Computed values

compound, symmetry, case, method, result
PdRhO₂, R3̄m, uniaxial strain ∥ [112̄0]: -1%, rev-vdW-DF2, density of states within about 0.2 eV of the Fermi level 0.172 states/eV per atom; mean Fermi velocity 5.132 10⁵ m/s
Cr3Si-type RhNb₃, -, uniaxial strain ∥ [110]: -0.5%, PBEsol, "density of states within about 0.2 eV of the Fermi level 0.789 states/eV per atom; energy relative to the unstrained cell 0.273 meV/atom; uniaxial stress, positive in tension -1.062 GPa"
RhSrGe₃, I4mm, under 10 GPa, r2SCAN, density of states within about 0.2 eV of the Fermi level 0.309 states/eV per atom
La2Co2GeSi, P4mm, -, PBEsol+SOC, "density of states within about 0.2 eV of the Fermi level 0.586 states/eV per atom; largest spin moment on one atom 0.492 μB; largest orbital moment on one atom, in size 0.022 μB"